DFT results

According to DFT-r2SCAN, NiV6Zn [Pm-3] has a cell volume per atom of 13.0 Å^3/atom. According to DFT-r2SCAN, AlMg3Rh4 [I4_1/amd] has a magnetization M of 0.00 μB per atom. At the DFT-r2SCAN level, MnPd7 [P-6m2] shows a cell volume per atom of 15.0 Å^3/atom. According to DFT-r2SCAN, CuMgSn [Pnma] has a ratio of the second-largest to the largest principal plasma energy of 0.97, an integrated solar absorptance A_sol of an optically flat surface of 38 %, a visible light transmittance of a film 10 nm thick of 35 %, a plasmonic quality factor −ε1/ε2 at 633 nm of 0.00, a 633 nm reflectivity of 36 % and a reflectance contrast between polarisations at 633 nm of 10 points. At the DFT-PBEsol level, Hg2K [Imma] shows a ρ(300 K) of 44.2 uOhm cm. At the r2SCAN+rVV10 level, BaCu4Pr3 [P-6m2] shows a ΔEf of -0.10 eV per atom. According to DFT-r2SCAN, AlOY [P4/nmm] has a reflectance contrast between polarisations at 633 nm of 65 points and an a* − b* of -2.0. According to r2SCAN, from the Fermi surface, Ti6CuAg2 [I4/mmm] has an average plasma frequency ωp of 2.92 eV. At the DFT-r2SCAN level, Co5Cu3Sc6Sn6 [P3m1] shows a cell volume per atom of 17.8 Å^3/atom. At the DFT-r2SCAN level, Hf3N4Zr [P6_3/mmc] shows a density ρ of 12.08 g/cc, an energy above the convex hull of competing phases of 30 meV/atom, a cohesive energy of the solid of 7.41 eV per atom and a density of states at the Fermi level of 0.21 per eV per atom. At the DFT-r2SCAN level, MnGeO4 [Pmmm] shows a maximum magnetic moment on an individual atom of 2.43 Bohr magnetons, a μ_0M_s of 0.00 T and a magnetic energy difference ΔE = E_other − EFM (lowest-energy other order) of -28 meV per magnetic atom. At the HSEsol level, IrSiTe [P2_1/c] (remark: without LO-TO splitting) shows a highest Γ-point phonon frequency of 494 cm⁻¹. At the DFT-r2SCAN level, Cu2Ag6Zn3Si2 [Cmmm] shows a ΔEf of 0.05 eV per atom. At the r2SCAN+rVV10 level, Bi2TeSe [R-3m] shows a plasma frequency ωp along a of 8.15 eV, a b-axis plasma frequency of 8.15 eV, a ħω_p,c of 5.93 eV and a largest principal plasma frequency of 8.15 eV. At the Boltzmann equation in r2SCAN+rVV10, with In's mass set to 69.7 level, InGa2N3 [Cmc21] (temperature: 300, mass of: In, mass: 69.7) shows a relative coherence contribution to the lattice thermal conductivity at 300 K (BTE, r2SCAN, one element's mass changed) of 0.35 %, a r2SCAN BTE 4ph share of heat-carrying phonon scattering at T = 300 K with mass substitution on one element of 5.5 %, a mean free path Λ50 at which the normalized cumulative κ_lat reaches 0.5 (r²SCAN BTE, one element's mass modified, T = 300 K) of 272.8 nm, a BTE-calculated LTC along the a axis at 300 K using r2SCAN with one element assigned a different mass of 121.65 W/mK, a κl,b (300 K, BTE, r2SCAN, mass substitution on one element) of 83.85 W/mK and a lattice thermal conductivity along the c axis at 300 K (BTE, r2SCAN, one element's mass modified) of 113.45 W/mK. At the r2SCAN+rVV10 level, BaO6V2(111) [Pbam] shows an E_surf of 0.55 J m-2.